We ran optB88-vdW//rev-vdW-DF2 on ethylcyclopentadienyl dissociation to cyclo[C(CHCH3)CHCHCHCH] + H (all species adsorbed on Mo(110)) (remark: not checked against measurements) and found that its reaction energy (each species adsorbed separately) is -0.57 eV. When an adsorbed Cu cluster of 6 atoms on alpha-cristobalite SiO2 (101) having 4.9 Si-H sites per nm² (most favorable adsorption geometry found, cluster unreacted with the surface) is calculated with PBEsol (remark: the same calculation in r2SCAN+rVV10 missed its lab check; rests on an intact structure that is metastable against reacting with the surface; the program warned about an electronic state; a cluster changed between flat and heaped in this method; the flat form isn't level), the energy to detach one atom as an isolated adatom is 3.32 eV. When a free-standing 0.66 nm thick (100) film of niobium (space group Im-3m, No. 229) (4 monolayers) is calculated with RPBE on rescaled r2SCAN geometries (remark: functionals differ widely on its moments), the density of states at the Fermi level is 1.57 states/(eV atom). When the gas-phase reaction Al(CH3CH(CH2)CH3)3 → Al(CH3CH(CH2)CH3)2(CH3) + CH3CHCH2 is calculated with transition-state theory on CCSD(T)//PBE0-D3(BJ) with Lindemann falloff (remark: the same calculation in ωB97M-V missed its lab check on main-group rates), the log10 of the rate constant in s⁻¹ (300 °C, in 100 Pa of N2) is -0.9. When H2* dissociation to 2 H* on CH2CHCH2/Ir(111) at a coverage of 2.9 CH2CHCH2/nm² (in-plane cell area 1.03 nm²) is calculated with r2SCAN+rVV10//rev-vdW-DF2 (remark: the same calculation in rev-vdW-DF2 missed its lab check on clean surfaces' barriers; the saddle is mainly another motion than the bond's breaking), the activation barrier from the adsorbed reactant is 0.08 eV, the reverse activation barrier from the separately adsorbed products is 1.31 eV and the energy of the transition state relative to the gas-phase reactant is -0.03 eV. We ran r2SCAN with HSE06 band edges + a polaron self-interaction correction on Mg on Si's site in alpha-Si3N4 (space group P31c) (on the 6c site with 4 N neighbours at a mean 1.73 Å) (remark: such peaks were too low in GaN) and found that its emission peak if radiative (electron capture at charge -1) is 3.39 eV. We ran r²SCAN on interstitial Rh (Rh_i) in monoclinic hafnium oxide (total spin moment of 1 μB in the 0 charge state and 0 μB in the -1 charge state) (remark: one charge is never the lowest (negative U); one vibration describes it poorly; the host also self-traps holes; such barriers missed their lab check, and real ones can be far lower) and found that its Marcus capture barrier (hole capture at charge -1) is 0.55 eV. We ran r2SCAN on r2SCAN+rVV10 geometries on a C atom (bonded to 3 H and Si; one of 3 alike) of intact adsorbed SiMe3(NMe2) on bare, unpassivated amorphous InGaZnO4 (at a coverage of 0.86/nm²) (remark: one small patch, and a learned potential made the glass) and found that its Bader charge of C (ground state) is -0.80 e, its Bader charge of C (with the core hole, counting its charge) is -1.43 e, its adsorbate's gain of Bader electrons with the core hole (which overstates the charge transfer) is 0.09 and its range of the initial-state C 1s shifts over the like atoms (highest less lowest) is 0.28 eV. We ran r2SCAN+rVV10 on the removal of one surface atom as AlF3(g) on F-modified α-Al2O3(0001) with 15.3 nm⁻² bridge-bonded F, after 2:1 F-for-O substitution of 0.7 O nm⁻² (surface area of 1.37 nm² per cell) (remark: not checked against measurements; a rebuilt layer, which a real surface needn't reach; an upper bound) and found that its removal energy (at the easiest site found, with any ligands taken from the surface) is 3.88 eV. We ran r2SCAN+rVV10 on one Fe atom on suspended single-layer 1H-WSe2 with two vertically aligned Se vacancies, one per face (remark: this method missed its lab check) and found that its binding energy (at its deepest site, against the free atom, positive if bound) is 3.44 eV, its energy relative to the free atom (at the transition state for passing through) is -1.52 eV, its energy relative to bulk Fe (at its deepest site) is 1.45 eV, its energy relative to bulk Fe (at the transition state for passing through) is 3.36 eV, its energy relative to an adatom on the pristine sheet (at its deepest site) is -2.15 eV and its energy relative to an adatom on the pristine sheet (at the transition state for passing through) is -0.24 eV. We ran LDA on polar orthorhombic (Pca21) ZrO2 with Sr on 6.25% of the cation sites and compensating vacancies on 3.12% of the O sites ((111) film at 0% biaxial strain, one quasi-random Zr30Sr2O62 cell, single domain, axis 1 the long one and 3 along the polarization as counted from fluorite) (remark: not checked against measurements) and found that its elastic constant C11 is 359 GPa, its elastic constant C22 is 344 GPa, its elastic constant C33 is 344 GPa, its elastic constant C23 is 119 GPa, its elastic constant C13 is 125 GPa and its elastic constant C12 is 152 GPa. When interstitial Ni (Ni_i) in sinoite (disilicon dinitride oxide) is calculated with DD-RSH-CAM (remark: a lower state may be missing; this method missed its lab check on levels), the zero phonon line (electron capture at charge +2) is 4.82 eV, the relaxation energy (electron capture at charge +2) is 0.82 eV, the mean phonon energy (electron capture at charge +2) is 88 meV, the lower bound on the Huang Rhys factor (electron capture at charge +2) is 9.4, the classical barrier to nonradiative capture (electron capture at charge +2) is 4.84 eV and the emission peak if radiative (electron capture at charge +2) is 3.99 eV. When Pt2 cluster on W(110) (most favorable adsorption geometry found, cluster unreacted with the surface) is calculated with PBEsol (remark: the same calculation in r2SCAN+rVV10 missed its lab check), the binding energy per atom against isolated adatoms (positive if bound) is 0.05 eV, the energy to detach one atom as an isolated adatom is 0.10 eV and the energy per atom relative to the bulk metal is -0.73 eV. When a 4-atom Cu cluster on bare Si0.5Ge0.5(100), with buckled dimers (p(2×2)) (lowest form found, unreacted with the surface) is calculated with rev-vdW-DF2 (remark: the same calculation in r2SCAN+rVV10 missed its lab check; may include a change of the surface itself; an atom lies within the surface), the energy to detach one atom as an isolated adatom is 0.86 eV. We ran ωB97M-V/SMD//B3LYP-D4 on the aqueous reaction of the OH⁻ ion with Ti(OH)3–OSi(OH)3 (a molecular model of titanium silicate) to cleave the Ti–O linkage (with 3 extra water molecules treated explicitly, 1 mol L⁻¹ etchant, via hydrolysis) (remark: this method missed its lab check; includes the metal's uptake of water; the metal may hold too few waters; forms with a further bridge, which can be much lower, were left out) and found that its Gibbs energy of the reactant complex relative to the separated reactants (25 °C) is -55.0 kJ/mol and its Gibbs energy of the product complex relative to the separated reactants (25 °C) is -31.8 kJ/mol. When tetragonal (P42/nmc) Hf0.5Zr0.5O2 with Gd on 3.12% of the cation sites, Ga on 3.12% of the cation sites and compensating vacancies on 1.56% of the O sites (stress-free, one quasi-random Hf15Zr15GdGaO63 cell) is calculated with r2SCAN+rVV10, the effective coordination number of Ga is 4.0, the mean bond length of Ga is 1.876 Å, the effective coordination number of O is 3.2 and the mean bond length of O is 2.133 Å.